PET-OMat-S (machine-learned potential) predicts that orthorhombic PtNiGe2 [Pmc21] has a formation enthalpy of -0.38 eV/atom. SCAN predicts that orthorhombic TiCoPtAl [Pmmm] (remark: doubtful: it includes the strain energy of another functional's geometry) has a formation enthalpy of -0.84 eV/atom. DFT-PBEsol predicts that hexagonal MgCu2Si [P63/mmc] (remark: doubtful: it includes the strain energy of another functional's geometry) has a formation enthalpy of -0.04 eV/atom. vdW-DF2 predicts that hexagonal SbNbC2 [P63mc] (remark: doubtful: it includes the strain energy of another functional's geometry) has a formation enthalpy of 0.58 eV/atom. SevenNet-l3i5 (machine-learned potential) predicts that LiTi2O3 [P-3m1] has a formation enthalpy of -2.56 eV/atom. DFT-PBEsol gives tetragonal ordered Pt3Sb0.5As0.5 [I4mm] (1 + 1 superlattice) (remark: doubtful: it includes the strain energy of another functional's geometry) a formation enthalpy of -0.11 eV/atom. DFT-PBE gives cubic Ba2TaSnO6 [Fm-3m] (1 + 1 superlattice) (remark: doubtful: it includes the strain energy of another functional's geometry) a formation enthalpy of -2.63 eV/atom. DFT-PBEsol predicts that orthorhombic ZrSnSi4C2Ge4 [Pmm2] (1 + 1 superlattice) has a formation enthalpy of 0.23 eV/atom. SCAN gives trigonal GaSbAl2N2As2 [P3m1] (2 + 2 superlattice) (remark: doubtful: it includes the strain energy of another functional's geometry) a formation enthalpy of -0.11 eV/atom. PW91 predicts that monoclinic ordered CdS0.5Se0.5 [C2/m] (remark: doubtful: it includes the strain energy of another functional's geometry) has a formation enthalpy of -0.50 eV/atom. MACE-MPA-0 (machine-learned potential) gives Cd2Pb2SSeTe2 [Pm] (1 + 1 superlattice) a formation enthalpy of -0.41 eV/atom. PET-OMat-S (machine-learned potential) predicts that hexagonal CdB [P63/mmc] has a formation enthalpy of 0.53 eV/atom.